DFT results

SevenNet-l3i5 (machine-learned potential) gives CrN (space group I4/mmm, tetragonal) (-1.6% [110] uniaxial strain) a strain-induced change in total energy of 0.249 meV atom⁻¹ and an axial stress under uniaxial loading (tensile positive) of -0.687 GPa.
SevenNet-0 (machine-learned potential) gives Ta3NbS10 (space group Pmm2, orthorhombic) an atomic volume of 22.7 A^3/atom.
PBEsol gives CdSnPAs (space group R3m, rhombohedral) (-0.8% [0001] uniaxial strain) an electronic density of states near the Fermi level (within about 0.2 eV) of 0.232 states/eV per atom, an average band velocity magnitude at E_F of 3.734 10⁵ m/s, a strain-induced change in total energy of 0.413 meV atom⁻¹ and an axial stress under uniaxial loading (tensile positive) of -0.587 GPa.
MACE-MPA-0 (machine-learned potential) gives Au2BiScO4 (space group P-3m1) a Hill shear modulus of 26.92 GPa, a VRH Young's modulus of 74.04 GPa, an elastic modulus C11 of 121.7 GPa, an elastic modulus C12 of 65.08 GPa, an elastic modulus C13 of 83.65 GPa and an elastic modulus C33 of 236.4 GPa.
CHGNet 0.3.0 (machine-learned potential) predicts that RuVO4 (space group Cmmm, orthorhombic) (remark: doubtful: it relaxed to a cell whose proportions differ from the given one's by over 8%; without LO-TO splitting) has a maximum zone-center phonon frequency (no LO-TO splitting) of 548 cm-1.
r²SCAN gives layered perovskite Sr2MoO4 (space group I4/mmm, tetragonal) an electronic density of states near the Fermi level (within about 0.2 eV) of 0.335 states/eV per atom.
PET-OMat-S (machine-learned potential) gives Pb3GeSn2 (space group P3m1) (at 6 GPa) an atomic volume of 32.9 A^3/atom.
PBE gives VPt3S8 (space group P2/m, monoclinic) (with the lattice vectors of VPt3Se8) a magnetization M of 0.11 μB/atom.